{"formula": "BaCu2O3", "sg": "C2/c, No. 15", "xc": "r²SCAN", "cell volume per atom [Å³/atom]": 14.8}
{"formula": "Y2ZrAs2", "sg": "P4/mbm", "xc": "PBE", "mass density [g/cm^3]": 6.17, "cohesive energy per atom [eV per atom]": 5.23, "DOS at the Fermi level [per eV per atom]": 1.08}
{"formula": "BeCu2S4Si", "sg": "I-42m, No. 121", "xc": "HSE06", "calculated bandgap energy [eV]": 2.76}
{"formula": "CoMg4Ni3Si4", "sg": "Pm, No. 6", "xc": "derived from the RPA on formation and cohesion (on PBEsol's orbitals)", "RPA formation energy per Mg atom [eV]": -1.08}
{"formula": "FeBr3 (ferric bromide)", "sg": "R-3c, No. 167", "xc": "r2SCAN+rVV10", "total magnetic moment per atom [μB/atom]": 0.00}
{"formula": "BPO4 (boron orthophosphate)", "sg": "Pc, No. 7", "xc": "r²SCAN", "formation energy from the elements [eV per atom]": -2.47}
{"formula": "MnPdGa4", "sg": "F222", "xc": "r²SCAN", "largest local moment [Bohr magnetons]": 3.38, "saturation magnetisation μ_0M_s [T]": 0.00, "unsigned degree of spin polarisation at EF [%]": 0.0, "energetic preference for ferromagnetism over the lowest-lying alternative ordering [meV per magnetic atom]": -120}
{"formula": "Ba3MoO6", "sg": "R-3", "xc": "r²SCAN", "cell volume per atom [Å³/atom]": 18.4}
{"formula": "K2NiF4-type dibarium stannate", "xc": "HSE06", "calculated min. direct gap [eV]": 4.82}
{"formula": "Br3InMg", "sg": "Pnma, No. 62", "xc": "PBE", "total magnetic moment per atom [μB/atom]": 0.00}
{"formula": "Fe5Al4", "sg": "I4/mmm", "xc": "r²SCAN", "largest local moment [Bohr magnetons]": 2.82, "saturation magnetisation μ_0M_s [T]": 1.25, "unsigned degree of spin polarisation at EF [%]": 39, "energetic preference for ferromagnetism over the lowest-lying alternative ordering [meV per magnetic atom]": 119}
{"formula": "Bi2ClInS4", "sg": "C2/m, No. 12", "xc": "r2SCAN+rVV10", "total magnetic moment per atom [μB/atom]": 0.00}